When NO2 [P2_1, No. 4] is calculated with r2SCAN+rVV10, the total magnetic moment per atom is 0.00 μB/atom.
When ScZr2V3N3 [Pmmn, No. 59] is calculated with r2SCAN, the total magnetic moment per atom is 0.00 μB/atom.
When BaNbO3 [P6_3/mmc, No. 194] is calculated with r2SCAN, the total magnetic moment per atom is 0.00 μB/atom.
We ran r2SCAN on W3Ge [Cmcm, No. 63] and found that its total magnetic moment per atom is 0.00 μB/atom.